First-principles data

the second transition state in the aqueous cleavage of the Si-N bond of Si(NH2)(OH)2-NH2 (a cluster model of silicon nitride) by water (helped by H3PO4), 3 further explicit waters, etchant at 1 mol/L, associative path; at this point: H transfer | B3LYP-D4/C-PCM | Si-N distance (bond to the leaving group) 2.007 Å | magnitude of the imaginary frequency 558 cm-1
the fourth intermediate in the aqueous cleavage of the Si-N bond of Si(NH2)2F-NHSiH3 (a cluster model of silicon nitride) by acid hydrolysis with H3O⁺, 3 further explicit waters, etchant at 1 mol/L, associative path; at this point: adduct | B3LYP-D4/C-PCM | Si-N distance (bond to the leaving group) 1.766 Å
intermediate in the aqueous cleavage of the Si-N bond of Si(OH)3-NHSi(OH)3 (a cluster model of silicon nitride) by HF2⁻, 3 further explicit waters, etchant at 1 mol/L, associative path; at this point: adduct | B3LYP-D4/C-PCM | Si-N distance (bond to the leaving group) 2.013 Å | Si-F distance (new bond) 1.699 Å | angle between the new bond and the bond to the leaving group 176 degrees
the product complex of the gas-phase reaction Si(CH3)2(N(CH3)2)2 + Si(CH3)(OSiH3)3 → Si(CH3)3(N(CH3)2) + Si(OSiH3)3(N(CH3)2), singlet; second reactant: a molecular model of a methyl; surface modeled: a low-k organosilicate | ωB97X-D3(BJ) | Si-N distance (bond that the reaction forms) 1.69 Å | Si-N Mayer bond order (bond that the reaction forms) 1.25
transition state of the gas-phase reaction Si(CH3)3(N(CH3)2) + Si(NH2)(OSiH3)3 → Si(CH3)3(NH2) + Si(OSiH3)3(N(CH3)2), singlet path; second reactant: a molecular model of an amino group on oxide; surface modeled: silicon oxynitride | ωB97X-D3(BJ) | Si-N distance (longer forming bond) 2.00 Å | Si-N Mayer bond order (longer forming bond) 0.69
the second transition state in the aqueous cleavage of the Si-N bond of Si(NH2)2-NH in the ring Si(NH2)2NH(SiH2NH) (a cluster model of silicon nitride) by HF, 3 further explicit waters, etchant at 1 mol/L, associative path; at this point: H transfer | B3LYP-D4/C-PCM | Si-N distance (bond to the leaving group) 1.967 Å | magnitude of the imaginary frequency 1040 cm-1
second transition state for cleavage of the Si-N bond in the silicon nitride cluster model Si(NH2)3-NHSiF3 by aqueous HF2⁻, 3 further explicit waters, etchant at 1 mol/L, associative path; at this point: 2 H transfers | B3LYP-D4/C-PCM | Si-N distance (bond to the leaving group) 1.866 Å | magnitude of the imaginary frequency 1045 cm-1
first intermediate in the H3PO4-assisted hydrolysis of the Si-N bond of the silicon nitride cluster model Si(NH2)(OH)2-NH2 in aqueous solution, 3 further explicit waters, etchant at 1 mol/L, associative path; at this point: adduct | B3LYP-D4/C-PCM | Si-N distance (bond to the leaving group) 1.950 Å
second intermediate in the aqueous cleavage of the Si-N bond of Si(NH2)3-NH2 (a cluster model of silicon nitride) by water (helped by H2PO4⁻), 3 further explicit waters, etchant at 1 mol/L, associative path; at this point: adduct | B3LYP-D4/C-PCM | Si-N distance (bond to the leaving group) 1.945 Å | Si-O distance (new bond) 1.661 Å | angle between the new bond and the bond to the leaving group 91 degrees
gaseous Si(NMe2)(OMe)2⁻, singlet, anion of: (dimethylamido)dimethoxosilicon | ωB97X-D3(BJ) | Si-N distance 1.796 Å | shortest Si-O distance (center to ligand) 1.741 Å | longest Si-O distance (center to ligand) 1.752 Å | N-Si-O angle 98 degrees | O-Si-O angle 94 degrees
the first transition state in the aqueous cleavage of the Si-N bond of Si(NH2)3-NHBH2 (a cluster model of SiBN) by HF, 3 further explicit waters, etchant at 1 mol/L, associative path; at this point: Si-F forms | B3LYP-D4/C-PCM | Si-N distance (bond to the leaving group) 1.757 Å | magnitude of the imaginary frequency 112 cm-1 | Si-F distance (forming bond) 2.471 Å | angle between the forming bond and the bond to the leaving group 174 degrees
fourth transition state in the aqueous cleavage of the Si-N bond of Si(NH2)3-N(CH3)SiH3 (a cluster model of SiCN) by OH⁻, 3 further explicit waters, etchant at 1 mol/L, associative path; at this point: Si-N breaks and 2 H transfers | B3LYP-D4/C-PCM | Si-N distance (bond to the leaving group) 2.178 Å | magnitude of the imaginary frequency 686 cm-1